* OH-terminated amorphous Al2O3 (7.2 OH nm⁻²), reaction HexSH → C6H13S* + H* (by S-H scission; HexSH = hexanethiol), in-plane cell area 1.11 nm²: r²SCAN+rVV10 (remark: one patch of a glass that a learned potential made; the slab has a lower form) H-O distance of the bond formed in the reaction, in the product geometry 0.98 Å, S-Al distance of the bond formed in the reaction, in the product geometry 2.24 Å
* OH-terminated amorphous SiO2 (4.1 OH nm⁻²), reaction C8H11O2Si* + H2 → C8H12O2Si + H* at a full inhibitor layer of trimethoxy(phenyl)silane (bound by SiPh(OMe)3 + H* → SiC8H11O2* + CH4O; 2.1 per nm²), in-plane cell area 1.45 nm²: r²SCAN+rVV10 (remark: one patch of a glass that a learned potential made; the slab has a lower form) H-O distance of the bond formed in the reaction, in the product geometry 0.97 Å